Calculated properties

Crystal & Case & Method & Remark & ΔE_seg (bulk Ir substitutional reference, negative = exothermic segregation) [eV] \\
\hline
Mn at the Σ7 (321)[-111] symmetric tilt grain boundary in fcc Ir & substituting for Ir 3.5 Å from the boundary plane, one solute atom per 0.83 nm² & r²SCAN & this method missed its lab check & -0.06 \\